Calculated properties

ordered Ba0.5Sr0.25Ca0.25 (space group No. 8), Hf on the Ca site, sublattice concentration 1/9 by rev-vdW-DF2 (remark: doubtful: a missing or small moment may come from starting with too little spin, or none) -> density of states within about 0.4 eV of the Fermi level 1.389 states/eV per atom
Ca-Au-Al compound CaAu3Al7 (space group No. 167), neutral Al vacancy (9-fold site), 44-site supercell by DFT (r2SCAN) -> density of states within about 0.4 eV of the Fermi level 0.368 states/eV per atom
Ni2Si (nickel silicide) (space group No. 189), Al on the Si site (11-fold site), sublattice concentration 1/9 by PET-OMAD-S (machine-learned potential) -> substitution energy 0.47 eV
Ga-Al compound Ga8Al3 (space group No. 12), (100) slab, thickness t = 12.8 Å by TM (remark: doubtful) -> density of states within about 0.2 eV of the Fermi level 0.356 states/eV per atom
Ti2Cu3Al (space group P63/mmc), neutral Al-on-Ti antisite, 36-atom cell, from the pure elements by DFT (r2SCAN) -> formation energy 0.11 eV
ordered Ge0.75Si0.25 (space group No. 122) by DFT (r2SCAN) -> lattice constant a 5.608 Å, lattice constant c 11.22 Å
Ti3MoCo2SiGe2 (space group No. 6) by DFT-LDA -> density of states within about 0.4 eV of the Fermi level 0.625 states/eV per atom
Ca-Mg-In compound Ca3Mg3In2 (space group No. 189), neutral In vacancy, 24-site supercell by r²SCAN+rVV10 -> density of states within about 0.4 eV of the Fermi level 0.661 states/eV per atom
(100) double perovskite Sr2IrCuO6 surface, thickness t = 10.6 Å by DFT (PBEsol) (remark: not the ground state) -> density of states within about 0.2 eV of the Fermi level 0.364 states/eV per atom, spin polarisation near the Fermi level 7.62 %, largest spin moment on one atom 0.896 μB
Sr-Ca compound Sr5Ca2 (space group No. 15), (001) slab, thickness t = 10.6 Å by SOGGA (remark: doubtful) -> density of states within about 0.2 eV of the Fermi level 1.523 states/eV per atom
ordered InSb2Te0.5Se3.5 (space group No. 6) by rev-vdW-DF2 -> density of states within about 0.4 eV of the Fermi level 0.376 states/eV per atom, energy of mixing from InSb2Te4 and InSb2Se4 in the R-3m structure -3.381 meV/atom
Rb2LaOsO6 (rubidium lanthanum osmium oxide) (space group No. 225), (110) slab, thickness t = 6.0 Å by optB88-vdW (remark: doubtful: it includes the strain energy of another functional's geometry) -> surface energy 0.96 J/m2
Sc-Zr compound Sc3Zr (space group No. 187), Nb on the Zr site, sublattice concentration 1/9 by vdW-DF2 (remark: doubtful: it includes the strain energy of another functional's geometry) -> substitution energy 0.39 eV
FePd5, (010) film, about 11 Å thick, with Ni for the outermost Pd by HSE03 (remark: doubtful) -> density of states within about 0.2 eV of the Fermi level 0.474 states/eV per atom
Mn-Fe compound MnFe7 (space group No. 139), (100) slab, thickness t = 9.9 Å by hybrid DFT (HSE06) (remark: doubtful: it includes the strain energy of another functional's geometry) -> surface energy 1.99 J/m2
LiTaO2 (lithium tantalum oxide) (space group No. 194), (11-20) slab, thickness t = 7.2 Å by hybrid DFT (HSE06) -> electron affinity 2.57 eV
Nb-Fe compound Nb7Fe6 (space group No. 166) by DFT (PBEsol) -> volume 14.1 Å³/atom
TiAl3-type TaPd3, Au on the Pd site (site 2 of 2), sublattice concentration 1/27 by DFT (r2SCAN) -> density of states within about 0.4 eV of the Fermi level 0.374 states/eV per atom
NbMo3Se7Te (space group No. 1), Al on the Mo site (next to 5 Se and 1 Te), sublattice concentration 1/6 by rev-vdW-DF2 -> density of states within about 0.4 eV of the Fermi level 0.524 states/eV per atom
Rb2LiAlH6 (rubidium lithium aluminum hydride) (space group No. 225), (110) slab, thickness t = 11.3 Å by DFT (PBEsol) -> ionization potential 4.30 eV
Ge3Pb5 (space group No. 42) by hybrid DFT (HSE06) -> density of states within about 0.4 eV of the Fermi level 0.200 states/eV per atom
LaY3S6 (lanthanum yttrium sulfide) (space group No. 11), (010) slab, thickness t = 7.9 Å by hybrid DFT (HSE06) -> electron affinity 3.23 eV
MgIn2GeO6 (space group No. 146), S on the O site (site 2 of 2), sublattice concentration 1/24 by HISS -> calculated widest gap near the Fermi level 3.991 eV, calculated gap between filled and empty levels 3.991 eV
YUO4 (yttrium uranium oxide) (space group No. 141) by optPBE-vdW (remark: doubtful) -> density of states within about 0.4 eV of the Fermi level 0.738 states/eV per atom, spin polarisation near the Fermi level 81.60 %
(11-20) PtSbSe surface (space group No. 156), thickness t = 7.8 Å by DFT (PBEsol) -> density of states within about 0.2 eV of the Fermi level 0.326 states/eV per atom
IrAgBi2O8 (iridium silver bismuth oxide) (space group No. 10), neutral Ir-on-Bi antisite defect, pure-element reservoirs, 24-atom supercell by MACE-MPA-0 (machine-learned potential) (remark: doubtful) -> formation energy 1.27 eV
Zr2GaC (space group R3m), (11-20) surface, 4.9 Å film by HISS -> density of states within about 0.2 eV of the Fermi level 0.459 states/eV per atom
HgZn2S3 (mercury zinc sulfide) (space group No. 156), (11-20) slab, thickness t = 3.9 Å by HISS -> ionization potential 6.93 eV
Ga7CoN8 (gallium cobalt nitride) (space group No. 123), distant dopant pair by PBEsol+DMFT -> largest lasting moment of a d shell in the paramagnet 0.548 μB, largest instantaneous moment of a d shell 1.292 μB
CsAu2F7 (cesium gold fluoride) (space group No. 15), (001) slab, thickness t = 9.4 Å by r²SCAN+D3(BJ)-ATM -> calculated smallest direct gap 2.447 eV
W (space group Im-3m), Zr substituting for W, 1 in 32 by DFT (PBEsol) (remark: doubtful) -> substitution energy -0.14 eV
IrGe4 (iridium germanide) (space group No. 152), Cd on the Ge site (site 2 of 3), sublattice concentration 1/24 by GAM -> density of states within about 0.4 eV of the Fermi level 0.278 states/eV per atom